optB88-vdW//r2SCAN+rVV10 run on bare Mo(110), reaction Ru(EtCp)2 → C14H17Ru* + H* (by C-H scission; Ru(EtCp)2 = bis(ethylcyclopentadienyl)ruthenium) at a full inhibitor layer of 3-hexyne (bound by hexyne → C6H9* + ½ H2; 3.3 per nm²), less one molecule per cell,, 1.54 nm² cell (remark: not checked against measurements) finished: transition-state energy referenced to the reactants at infinite separation = -0.03 eV, energy barrier with respect to the adsorbed state = 0.84 eV, shift of the transition-state energy by the inhibitor, inhibited less uninhibited surface, each at its best site = 2.45 eV, energy change of reaction from isolated reactants to adsorbed products = -1.02 eV
r2SCAN+rVV10 run on a-SiO2 with a surface OH coverage of 4.1 per nm², reaction O-H* + Ir(acac)3 → O-Ir(acac)2* + Hacac (Ir(acac)3 = tris(acetylacetonato)iridium) at a full inhibitor layer of (dimethylamino)trimethylsilane (bound by SiMe3(NMe2) + H* → SiC3H9* + C2H7N; 2.8 per nm²), 1.45 nm² surface unit cell (remark: not checked against measurements; from a constrained structure, not a true saddle; one patch of a glass that a learned potential made; the slab has a lower form) finished: transition-state energy referenced to the reactants at infinite separation = 3.80 eV
rev-vdW-DF2//r2SCAN+rVV10 run on pristine W(110), reaction Hf(OtBu)4 → C16H35HfO4* + H* (by C-H scission; Hf(OtBu)4 = tetrakis(tert-butoxo)hafnium) at a full inhibitor layer of acetic acid (bound by AcOH → C2H3O2* + ½ H2; 7.4 per nm²), 1.48 nm² surface unit cell (remark: not checked against measurements; from a constrained structure, not a true saddle; the inhibitors move aside, over an unknown barrier) finished: transition-state energy referenced to the reactants at infinite separation = 5.03 eV, energy barrier with respect to the adsorbed state = 5.65 eV, shift of the transition-state energy by the inhibitor, inhibited less uninhibited surface, each at its best site = 7.26 eV
optB88-vdW//r2SCAN+rVV10 run on amorphous Al2O3 with 7.2 OH per nm², reaction MoO2Br2 → MoO2Br* + Br* at a full inhibitor layer of bis(dimethylamino)dimethylsilane (bound by SiMe2(NMe2)2 + H* → SiC4H12N* + C2H7N; 1.8 per nm²), less one molecule per cell,, 1.11 nm² cell (remark: not checked against measurements; one patch of a glass that a learned potential made; the slab has a lower form) finished: transition-state energy referenced to the reactants at infinite separation = -0.10 eV, energy barrier with respect to the adsorbed state = 1.38 eV, shift of the transition-state energy by the inhibitor, inhibited less uninhibited surface, each at its best site = 0.26 eV, energy change of reaction from isolated reactants to adsorbed products = -0.96 eV
optB88-vdW//r2SCAN+rVV10 run on pristine Ru(0001), reaction HfCl4 → HfCl3* + Cl* at a full inhibitor layer of acetic acid (bound by AcOH → C2H3O2* + ½ H2; 7.6 per nm²), 1.57 nm² surface unit cell (remark: not checked against measurements; the inhibitors move aside, over an unknown barrier) finished: transition-state energy referenced to the reactants at infinite separation = 1.45 eV, energy barrier with respect to the adsorbed state = 1.92 eV, shift of the transition-state energy by the inhibitor, inhibited less uninhibited surface, each at its best site = 3.69 eV, energy change of reaction from isolated reactants to adsorbed products = 0.96 eV
rev-vdW-DF2//r2SCAN+rVV10 run on a-HfO2 with a surface OH coverage of 6.7 per nm², reaction [C5H13O2Si]* + Ru(EtCp)2 → EtCp* + [C5H13O2Si]Ru(EtCp)* (Ru(EtCp)2 = bis(ethylcyclopentadienyl)ruthenium) at a full inhibitor layer of trimethoxy(propyl)silane (bound by Si(nPr)(OMe)3 + H* → SiC5H13O2* + CH4O; 2.5 per nm²), 1.19 nm² surface unit cell (remark: not checked against measurements; from a constrained structure, not a true saddle; one patch of a glass that a learned potential made) finished: transition-state energy referenced to the reactants at infinite separation = 4.51 eV, energy barrier with respect to the adsorbed state = 5.15 eV
rev-vdW-DF2//r2SCAN+rVV10 run on bare Cu(111), reaction HfCl4 → HfCl3* + Cl* at a full inhibitor layer of 1,2,4-triazole (bound by triazole → C2H2N3* + ½ H2; 5.4 per nm²), 1.48 nm² cell (remark: not checked against measurements; from a constrained structure, not a true saddle; the inhibitors move aside, over an unknown barrier) finished: transition-state energy referenced to the reactants at infinite separation = -1.05 eV, energy barrier with respect to the adsorbed state = 0.42 eV, shift of the transition-state energy by the inhibitor, inhibited less uninhibited surface, each at its best site = -0.42 eV
optB88-vdW//r2SCAN+rVV10 run on Cu native-oxide surrogate, Cu2O(100) with 5.6 bridging OH per square nanometer, reaction [C4H9S]* + HfCl4 → Cl* + [C4H9S]HfCl3 at a full inhibitor layer of butanethiol (bound by BuSH + OH* → C4H9S* + H2O; 5.6 per nm²), 1.43 nm² surface unit cell (remark: not checked against measurements; from a constrained structure, not a true saddle) finished: transition-state energy referenced to the reactants at infinite separation = 3.64 eV, energy barrier with respect to the adsorbed state = 4.08 eV
optB88-vdW//r2SCAN+rVV10 run on pristine Co(0001), reaction Ru(EtCp)2 → C14H17Ru* + H* (by C-H scission; Ru(EtCp)2 = bis(ethylcyclopentadienyl)ruthenium) at a full inhibitor layer of butanal (bound by butanal → C4H7O* + ½ H2; 6.1 per nm²), less one molecule per cell,, 1.47 nm² surface unit cell (remark: not checked against measurements; the reference layer relaxed to a lower form) finished: transition-state energy referenced to the reactants at infinite separation = 0.94 eV, energy barrier with respect to the adsorbed state = 1.66 eV, shift of the transition-state energy by the inhibitor, inhibited less uninhibited surface, each at its best site = 1.39 eV, energy change of reaction from isolated reactants to adsorbed products = 0.68 eV
rev-vdW-DF2//r2SCAN+rVV10 run on amorphous Ta2O5 with 4.7 OH per nm², reaction MoCl5 → MoCl4* + Cl* at a full inhibitor layer of butylphosphonic acid (bound by BuPO3H2 + OH* → PC4H10O3* + H2O; 4.7 per nm²), 1.27 nm² cell (remark: not checked against measurements; from a constrained structure, not a true saddle; one patch of a glass that a learned potential made; the slab has a lower form) finished: transition-state energy referenced to the reactants at infinite separation = 5.02 eV, energy barrier with respect to the adsorbed state = 5.56 eV
rev-vdW-DF2//r2SCAN+rVV10 run on bare TiN(100), reaction [C4H9S]* + Hf(NMe2)4 → NMe2* + [C4H9S]Hf(NMe2)3 (Hf(NMe2)4 = tetrakis(dimethylamido)hafnium) at a full inhibitor layer of butanethiol (bound by BuSH → C4H9S* + ½ H2; 5.6 per nm²), 1.78 nm² cell (remark: not checked against measurements; from a constrained structure, not a true saddle; the reference layer relaxed to a lower form) finished: transition-state energy referenced to the reactants at infinite separation = 6.74 eV
HSE06-D3(BJ)//r2SCAN+rVV10 run on a-Si3N4 slab terminated by NH2 (4.3 nm⁻²) and NH (4.3 nm⁻²), reaction [C5HF6O2]* + MoCl5 → Cl* + [C5HF6O2]MoCl4 at a full inhibitor layer of hexafluoroacetylacetone (enol) (bound by Hhfac + NH2* → C5HO2F6* + NH3; 1.7 per nm²), less one molecule per cell,, 1.16 nm² surface unit cell (remark: not checked against measurements; a higher saddle may lie on the way; its edge-sharing tetrahedra may be unusually reactive; one patch of a glass that a learned potential made; other bonds change too; the slab has a lower form) finished: transition-state energy referenced to the reactants at infinite separation = 0.80 eV, energy barrier with respect to the adsorbed state = 2.26 eV